First-principles data

We ran MACE-MPA-0 (machine-learned potential) on CrFeCo2 (I-4m2) and found that its shear modulus (Hill average) is 82.90 GPa, its Young's modulus (Hill average) is 213.9 GPa, its elastic constant C11 is 226.0 GPa, its elastic constant C12 is 157.9 GPa, its elastic constant C13 is 136.6 GPa and its elastic constant C33 is 217.7 GPa.
We ran GGA-PBEsol on ScIn2Ga2N5 (Cm) and found that its shear modulus (Hill average) is 60.98 GPa, its Young's modulus (Hill average) is 161.7 GPa, its Poisson's ratio (Hill average) is 0.326, its longitudinal speed of sound in a polycrystal is 6.289 km/s, its transverse speed of sound in a polycrystal is 3.196 km/s and its elastic Debye temperature is 448.2 K.
When Cs2PtF4BrCl (I4mm) is calculated with PET-MAD-S 1.6+D3(BJ) (machine-learned potential), the shear modulus (Hill average) is 10.71 GPa, the Young's modulus (Hill average) is 27.36 GPa, the highest zone-centre vibration of the computed cell is 549.2 cm⁻¹, the Poisson's ratio (Hill average) is 0.277, the longitudinal speed of sound in a polycrystal is 2.555 km/s and the transverse speed of sound in a polycrystal is 1.420 km/s.
We ran PET-OMat-S (machine-learned potential) on Ag2CuAl2 (R-3m) and found that its shear modulus (Hill average) is 20.29 GPa, its Young's modulus (Hill average) is 56.82 GPa, its elastic constant C11 is 119.3 GPa, its elastic constant C12 is 89.39 GPa, its elastic constant C13 is 64.92 GPa and its elastic constant C33 is 182.6 GPa.
We ran MACE-MPA-0 (machine-learned potential) on Hf3TiPd2 (P4mm) and found that its shear modulus (Hill average) is 51.03 GPa, its Young's modulus (Hill average) is 136.6 GPa, its elastic constant C11 is 207.2 GPa, its elastic constant C12 is 85.13 GPa, its elastic constant C13 is 126.4 GPa and its elastic constant C33 is 180.5 GPa.
We ran PET-OMat-S (machine-learned potential) on Sc2FePt (P4/mmm) and found that its shear modulus (Hill average) is 48.90 GPa, its Young's modulus (Hill average) is 129.7 GPa, its elastic constant C11 is 178.2 GPa, its elastic constant C12 is 91.62 GPa, its elastic constant C13 is 96.62 GPa and its elastic constant C33 is 194.5 GPa.
We ran GGA-PBEsol on Be2Ge2PSbAs2 (C2) and found that its shear modulus (Hill average) is 51.04 GPa, its Young's modulus (Hill average) is 124.2 GPa, its highest zone-centre vibration of the computed cell is 588.9 cm⁻¹, its energy of mixing from Be2Ge2PAs3 and Be2Ge2PSb3 in the C2 structure is 9.096 meV/atom, its Poisson's ratio (Hill average) is 0.217 and its longitudinal speed of sound in a polycrystal is 5.434 km/s.
When KNaLiRhH6 (F-43m) is calculated with HSE, the shear modulus (Hill average) is 22.39 GPa, the Young's modulus (Hill average) is 55.81 GPa, the highest zone-centre vibration of the computed cell is 1894 cm⁻¹, the energy of mixing from Na2LiRhH6 and K2LiRhH6 in the Fm-3m structure is 16.59 meV/atom, the Poisson's ratio (Hill average) is 0.246 and the longitudinal speed of sound in a polycrystal is 4.917 km/s.
We ran PET-MAD-S 1.6 (machine-learned potential) on Ti4MoN4 (I4/m) and found that its shear modulus (Hill average) is 142.3 GPa, its Young's modulus (Hill average) is 358.8 GPa, its elastic constant C11 is 462.9 GPa, its elastic constant C12 is 182.5 GPa, its elastic constant C13 is 109.1 GPa and its elastic constant C33 is 517.3 GPa.
We ran EAM (force field) on FeNi2 (Cmcm) and found that its shear modulus (Hill average) is 129.6 GPa, its Young's modulus (Hill average) is 332.1 GPa, its Poisson's ratio (Hill average) is 0.282, its longitudinal speed of sound in a polycrystal is 6.835 km/s, its transverse speed of sound in a polycrystal is 3.768 km/s and its elastic Debye temperature is 570.8 K.
When Ti2FePtSb2 (I-42d) is calculated with MACE-MPA-0 (machine-learned potential), the shear modulus (Hill average) is 49.27 GPa, the Young's modulus (Hill average) is 134.0 GPa, the elastic constant C11 is 239.6 GPa, the elastic constant C12 is 121.3 GPa, the elastic constant C13 is 115.4 GPa and the elastic constant C33 is 253.3 GPa.
We ran PET-OMat-S (machine-learned potential) on Na4AgI5 (R-3m) and found that its shear modulus (Hill average) is 6.81 GPa, its Young's modulus (Hill average) is 18.02 GPa, its elastic constant C11 is 24.86 GPa, its elastic constant C12 is 14.13 GPa, its elastic constant C13 is 11.78 GPa and its elastic constant C33 is 27.43 GPa.
We ran PET-OMAD-S (machine-learned potential) on Ag3I2ClBr6 (C2/m) and found that its shear modulus (Hill average) is 4.85 GPa, its Young's modulus (Hill average) is 13.49 GPa, its highest zone-centre vibration of the computed cell is 174.7 cm⁻¹, its energy of mixing from AgIBr2 and AgClBr2 in the C2/m structure is 4.610 meV/atom, its Poisson's ratio (Hill average) is 0.390 and its longitudinal speed of sound in a polycrystal is 2.278 km/s.
We ran SevenNet-0+D3(BJ) (machine-learned potential) on Cs2LiAlH6 (Fm-3m) and found that its shear modulus (Hill average) is 7.27 GPa, its Young's modulus (Hill average) is 20.02 GPa, its elastic constant C11 is 28.39 GPa, its elastic constant C12 is 26.11 GPa, its elastic constant C44 is 19.13 GPa and its Poisson's ratio (Hill average) is 0.376.
We ran EAM (force field) on Co2Ni3Pd3 (P2/m) and found that its shear modulus (Hill average) is 53.32 GPa, its Young's modulus (Hill average) is 144.0 GPa, its highest zone-centre vibration of the computed cell is 273.4 cm⁻¹, its energy of mixing from CoNi3 and CoPd3 in the R-3m structure is 42.54 meV/atom, its Poisson's ratio (Hill average) is 0.350 and its longitudinal speed of sound in a polycrystal is 4.798 km/s.
We ran GGA-PBEsol on Mg4Cd4S4TeSe3 (I4/mmm) and found that its shear modulus (Hill average) is 36.86 GPa, its Young's modulus (Hill average) is 94.40 GPa, its highest zone-centre vibration of the computed cell is 277.2 cm⁻¹, its Poisson's ratio (Hill average) is 0.280, its longitudinal speed of sound in a polycrystal is 4.829 km/s and its transverse speed of sound in a polycrystal is 2.668 km/s.
We ran SevenNet-l3i5 (machine-learned potential) on Co3Ni4Cu (P4mm) and found that its shear modulus (Hill average) is 79.81 GPa, its Young's modulus (Hill average) is 208.1 GPa, its elastic constant C11 is 320.6 GPa, its elastic constant C12 is 65.57 GPa, its elastic constant C13 is 143.5 GPa and its elastic constant C33 is 242.5 GPa.
We ran PET-MAD-S 1.6 (machine-learned potential) on FrLiHgS2 (I-4m2) and found that its shear modulus (Hill average) is 17.41 GPa, its Young's modulus (Hill average) is 43.10 GPa, its elastic constant C11 is 57.95 GPa, its elastic constant C12 is 9.03 GPa, its elastic constant C13 is 15.49 GPa and its elastic constant C33 is 50.55 GPa.
We ran MACE-MPA-0 (machine-learned potential) on YSc2WHf3N8 (C2/m) and found that its shear modulus (Hill average) is 132.8 GPa, its Young's modulus (Hill average) is 327.7 GPa, its highest zone-centre vibration of the computed cell is 623.1 cm⁻¹, its energy of mixing from Sc3WHf3N8 and Y3WHf3N8 in the R-3m structure is 17.26 meV/atom, its Poisson's ratio (Hill average) is 0.233 and its longitudinal speed of sound in a polycrystal is 6.497 km/s.
When iron(II) tantalate (C2/m) is calculated with MACE-MPA-0 (machine-learned potential), the shear modulus (Hill average) is 51.69 GPa, the Young's modulus (Hill average) is 133.0 GPa, the highest zone-centre vibration of the computed cell is 843.2 cm⁻¹, the Poisson's ratio (Hill average) is 0.286, the longitudinal speed of sound in a polycrystal is 4.843 km/s and the transverse speed of sound in a polycrystal is 2.650 km/s.
When NaLi2AcP2 (P-3m1) is calculated with GGA-PBEsol, the shear modulus (Hill average) is 42.23 GPa, the Young's modulus (Hill average) is 100.0 GPa, the elastic constant C11 is 113.2 GPa and the elastic constant C12 is 25.46 GPa.
We ran PET-OMat-S (machine-learned potential) on Pt4Au3 (R-3m) and found that its shear modulus (Hill average) is 34.81 GPa, its Young's modulus (Hill average) is 98.40 GPa, its elastic constant C11 is 266.7 GPa, its elastic constant C12 is 164.0 GPa, its elastic constant C13 is 150.1 GPa and its elastic constant C33 is 249.8 GPa.
We ran PET-OMAD-S+D3(BJ) (machine-learned potential) on RhAsTe (Pca21) and found that its shear modulus (Hill average) is 71.30 GPa, its Young's modulus (Hill average) is 182.4 GPa, its Poisson's ratio (Hill average) is 0.279, its longitudinal speed of sound in a polycrystal is 5.102 km/s, its transverse speed of sound in a polycrystal is 2.823 km/s and its elastic Debye temperature is 351.6 K.
When SbAs3N4O4 (P1) is calculated with r²SCAN, the shear modulus (Hill average) is 22.45 GPa, the Young's modulus (Hill average) is 56.43 GPa, the energy of mixing from SbNO and AsNO in the Cc structure is 1.096 meV/atom, the Poisson's ratio (Hill average) is 0.257, the longitudinal speed of sound in a polycrystal is 4.136 km/s and the transverse speed of sound in a polycrystal is 2.366 km/s.